Computed values

crystal, case, method, remark, "core-level F 1s binding energy (from the vacuum level of the adsorbate-free surface, calibrated to one measured line) [eV]"
bare monoclinic HfO2(001), "F atom (bonded to B, and to Hf of the surface; F-B 1.45 Å, F-surface Hf 2.29 Å) of intact adsorbed BF3, coverage 0.95 per nm²", HSE06 ΔSCF on r2SCAN+rVV10 geometries, "its lab check passed, but had no case like this; the surface is metastable, as it has a lower form; partly dissociated, with a bond stretched by over 18%; at best metastable, as a reacted form is lower; a bond of the surface opens", 692.15